compound, symmetry, method, remark, mixing energy relative to TaNb and NbMo in the Pm-3m structure [meV per atom]
Ta2Nb3Mo, No. 164, LDA, doubtful: it includes the strain energy of another functional's geometry, 4.457